First-principles data

formula & method & remark & thermochemical threshold energy at 0 K [eV] \\
\hline
free-electron attachment to vapor-phase InH$_{2}$(OH$_{2}$) releasing one hydrogen atom and leaving InH(OH$_{2}$)⁻ as a loosely bound adduct of its fragments & B2GP-PLYP-D3(BJ)//ωB97X-D3(BJ) & not checked against measurements & 0.98 \\